Calculated properties

amorphous SiO$_{2}$ with 4.1 OH groups/nm², Si atom (in a molecule with no bond to the surface; bonded to 3 O and C) of intact adsorbed SiPh(OMe)3, areal coverage of 0.69 per square nanometer by HSE06 ΔSCF on r2SCAN+rVV10 geometries (remark: its lab check passed, but had no case like this; one small patch, and a learned potential made the glass; the surface is metastable, as it has a lower form) -> Si 2p3/2 core ionization energy (relative to the vacuum level of the surface with no adsorbate, calibrated using one experimental peak) 107.57 eV, ΔE$_{B}$(Si 2p3/2) relative to the substrate line -1.34 eV
adsorbate-free Si(100) with buckled Si-Si dimers in a p(2×2) arrangement, surface Si atom (bonded to 2 Si, and to O of the adsorbate; 0.5 Å below the adsorbate-free surface's top heavy atom) beside reacted N2O (split into N2 (with no bond to the surface) and O (on Si)), areal coverage of 0.85 per square nanometer by HSE06 ΔSCF on r2SCAN+rVV10 geometries (remark: other products may be lower; less sure, as electrons probably drifted into a level that the hole pulls down) -> Si 2p3/2 core ionization energy (relative to the vacuum level of the surface with no adsorbate, calibrated using one experimental peak) 105.57 eV, ΔE$_{B}$(Si 2p3/2) relative to the substrate line 1.28 eV